Simulation summary

According to PBEsol, TiRu2Sb (space group P4/mmm) (remark: without LO-TO splitting) has a highest optical phonon frequency at Γ of 235 cm-1. At the PBEsol level, Ba2AuIn3 (space group Cm) (biaxial ε∥ = -1.5%, (001) plane) shows a mean atomic volume of 29.2 Å³ per atom.